Simulation summary

r2SCAN on HSE06 geometries predicts that a Hg atom occupying a Ga lattice site (Hg_{Ga}) in GaN (charge 0, spin 1/2, about Cs symmetry, nucleus: Ga with 4 N at 1.93 to 1.94 Å, 1.94 Å from the atom with the most spin, mean of 2 alike) has an e²qQ/h for ⁶⁹Ga of 9.79 MHz and a net spin within the atom's Voronoi cell of -0.005 electrons.